Simulation summary

vitreous GeSe₂, reaction Ge-Se + NH3 → Ge-NH2 + H-Se of one molecule with one Ge-Se bond, for one representative 2.4 Å Ge–Se bond, attacked Ge coordinated by 4 Se, leaving Se by 2 Ge, Ge–Se–Ge angle 101°; r²SCAN+rVV10 (remark: a learned potential made the glass; the highest of 2 saddles; a higher saddle may lie on the way); zero-point correction to the transition-state energy (relative to the free gas and the empty glass): -0.03 eV
Si, complex of substitutional bismuth and a carbon interstitial defect (Bi(Si)–Cᵢ), μ_tot(q = 0) = 1 μB, μ_tot(q = -1) = 0 μB; HISS + one-dimensional multiphonon theory with HSE06 coupling (remark: other routes probably dominate; such values missed their lab check badly, and real capture can be far faster); direct multiphonon capture cross-section at 300 K (electron capture at charge 0): 3.8e-16 cm²
vitreous La₂O₃, reaction La-O + H2 → La-H + H-O of one molecule with one La-O bond, for one 2.86 Å La–O linkage taken as typical, its attacked La having 8 bonds to O and its outgoing O bridging 4 La at 92°, 93° and 159° to the linkage; r²SCAN+rVV10 (remark: a learned potential made the glass; other bonds change too; the molecule falls apart with no barrier); zero-point correction to the reaction energy (from the free gas and the empty glass): 0.20 eV
the reaction MoO2Br2* → MoOBr2* + O* on Mo/Si-terminated tetragonal MoSi2(110); rev-vdW-DF2 (remark: this method missed its lab check; it probably has a faster way to split; no saddle, as the path falls straight to the products); energy of the proposed path's top above the adsorbed reactant: 0.22 eV; energy of the proposed path's top relative to the gas-phase reactant: -3.75 eV
gaseous Cu(CO)3, name: tricarbonylcopper; binary-encounter-Bethe (BEB) theory on G0W0 levels//ωB97X-D3(BJ) (remark: not checked against measurements); electron-impact ionization rate coefficient (Maxwellian electrons, kT = 2 eV): 1e-15 m³/s; electron-impact ionization rate coefficient (Maxwellian electrons, kT = 3 eV): 4.2e-15 m³/s; electron-impact ionization rate coefficient (Maxwellian electrons, kT = 5 eV): 1.8e-14 m³/s; electron-impact ionization rate coefficient (Maxwellian electrons, kT = 10 eV): 8.1e-14 m³/s
zinc-blende Ge₀.₅Si₀.₅ [F-43m], tungsten replacing silicon (W(Si)), ordered approximant, q = -1 defect with 1 unpaired e⁻, 1E20 defects/cc, free-carrier scattering not included; HSE06 (partly with r²SCAN force constants) + T-matrix and Boltzmann transport (remark: the same calculation in r2SCAN missed its lab check on dopants that give free carriers; leaves out scattering by the defect's spin or reorientation; from a small supercell, whose images affect the defect strongly; the real, disordered material conducts heat much less well; the force constants are rough); lattice thermal conductivity at 200 K: 46.9 W/(m K); lattice thermal conductivity at 400 K: 29.3 W/(m K); lattice thermal conductivity at 600 K: 22.7 W/(m K)
ZnTe, antimony replacing zinc (Sb(Zn)), μ_tot(q = +1) = 0 μB, μ_tot(q = 0) = 1 μB; DD-r²SCAN (remark: other motions may carry the capture; one vibration describes it poorly; such barriers missed their lab check, and real ones can be far lower); Marcus capture barrier (hole capture at charge 0): 0.15 eV
GaF₃(01-12) with an extra GaF₃ formula unit, reaction Ga* + 3 F* + 3 C2H6(g) → Ga(C2H5)3(g) + 3 HF(g) at the added Ga atom (originally bonded to 6 F), periodic surface cell, 2.01 nm² in area; RPBE//r²SCAN+rVV10 (remark: r2SCAN+rVV10 missed its lab check on which materials etch); overall reaction energy per atom removed: 4.11 eV
a-Ta₂O₅ surface with an areal OH density of 4.7 × 10¹⁴ cm⁻², reaction O-TaCl4* + H2O → O-TaCl3(OH)* + HCl (co-reactant's ligand exchange; following O-H* + TaCl5 → O-TaCl4* + HCl; the grafted Ta is bonded to one O of the surface; one surface proton has also moved), simulation box cross-sectional area: 1.27 nm2; r²SCAN+rVV10 (remark: one patch of a glass that a learned potential made; the reference surface relaxed to a lower form); zero-point correction to the activation barrier (from the adsorbed state): -0.05 eV; zero-point correction to the transition-state energy (relative to the separated reactants): 0.06 eV; zero-point correction to the adsorption energy before reaction: 0.11 eV; zero-point correction to the reaction energy (from the separated reactants to the separated products): -0.08 eV
HfO₂(001) (monoclinic, aminated, 3.8 bridging NH₂ + 3.8 bridging OH per nm²), N atom (in C8H25HfN4; bonded to H, 2 C and Hf; donating an H bond to O) of reacted Hf(NMe2)4 (turned into C8H25HfN4 (with H from the slab, on N and O)), 0.95 nm⁻² coverage; PBEsol ΔSCF on r²SCAN+rVV10 geometries (remark: its lab check passed, but had no case like this; the surface is metastable, as it has a lower form; other products may be lower); core-level N 1s binding energy (from the vacuum level of the adsorbate-free surface, calibrated to one measured line): 403.97 eV
amorphous SiO2 with 4.1 OH per nm², Hf atom (bonded to 4 O, and to O of the surface) of intact adsorbed Hf(OEt)4, coverage 0.34 per nm²; HSE06 ΔSCF on r²SCAN+rVV10 geometries (remark: its lab check passed, but had no case like this; one small patch, and a learned potential made the glass; the surface is metastable, as it has a lower form; its calibration, in a metal, may not carry over; at best metastable, as a reacted form is lower; less sure for a transition metal in a compound); core-level Hf 4f7/2 binding energy (from the vacuum level of the adsorbate-free surface, calibrated to one measured line): 21.74 eV
non-crystalline In–Ga–Zn oxide with [In]:[Ga]:[Zn] = 5:1:6, O atom (bonded to 1 In and 3 Zn at 1.94 to 2.13 Å), defect-free, melt-quenched sample 7; LAK on r²SCAN geometries (remark: such values missed their lab check; a learned potential made the glass); quadrupole coupling C_Q of ¹⁷O: -1.13 MHz
clean GaN(10-10) slab, Al atom (in C2H5Al; bonded to C, and to 2 N and Ga of the surface) of reacted AlEt3 (split into C2H5Al (on Ga and N) and 2 × C2H5 (on Ga)), 1.01 nm⁻² coverage; PBEsol ΔSCF on r²SCAN+rVV10 geometries (remark: not checked against measurements; other products may be lower); core-level Al 2p3/2 binding-energy shift (relative to Al bonded to 3 C in gaseous AlEt3): 0.13 eV
a-GaZnO (Ga:Zn = 5:1), O atom (bonded to 2 Ga and 1 Zn at 1.82 to 2.28 Å), defect-free, melt-quenched sample 5; LAK on r²SCAN geometries (remark: such values missed their lab check; a learned potential made the glass); quadrupole coupling C_Q of ¹⁷O: 4.61 MHz
the aqueous cleavage of the Si-N bond of Si(NH2)2(OH)-NHSiH3 (a cluster model of silicon nitride) by H3PO4, no further explicit waters, etchant at 1 mol/L, associative path; LC-ωPBE-D3(BJ)/SMD//B3LYP-D4 (remark: this method missed its lab check); Gibbs energy of the reactant complex relative to the separated reactants (25 °C): -31.6 kJ/mol; Gibbs energy of the first transition state relative to the separated reactants (Si-O forms and H transfer, 25 °C): -11.2 kJ/mol; Gibbs energy of the first intermediate relative to the separated reactants (adduct, 25 °C): -84.7 kJ/mol; Gibbs energy of the second intermediate relative to the separated reactants (adduct, 25 °C): -51.4 kJ/mol; Gibbs energy of the third transition state relative to the separated reactants (H transfer, 25 °C): -46.7 kJ/mol; Gibbs energy of the third intermediate relative to the separated reactants (adduct, 25 °C): -65.2 kJ/mol
non-crystalline In–Ga–Zn oxide with [In]:[Ga]:[Zn] = 1:3:2, O atom (bonded to 1 In, 1 Ga and 1 Zn; 3.45 Å from the defect) at an O vacancy holding one H (charge +1; as H on metal; the missing O was bonded to 2 In and 1 Ga; nearest metals In at 1.9 Å, In at 2.1 Å, Ga at 2.8 Å, Zn at 3.3 Å and Ga at 3.4 Å); HSE06 on r²SCAN geometries (remark: such values missed their lab check; a learned potential made the glass); quadrupole coupling C_Q of ¹⁷O: 4.43 MHz